Calculated properties

We ran r2SCAN+rVV10 on CoCp(CO)2 adsorbed on Ir(111), with a quarter layer of O in fcc hollows (2×2) (molecularly adsorbed at 0.98 per nm²) (remark: at best metastable, as a reacted form is lower in r2SCAN+rVV10; a bond of the surface opens) and found that its largest change in cobalt-carbon bond length on adsorption is 0.222 Å, its largest change in carbon-oxygen bond length on adsorption is 0.026 Å and its largest-magnitude change in C-C bond length on adsorption (signed) is 0.018 Å.